DFT results

* Sr₆Ir₃Zn₂Cd intermetallic (Cm): DFT (r2SCAN) B_0 26 GPa
* Hg₄S₂SeTe (I4̄): DFT-PBEsol B_0 53 GPa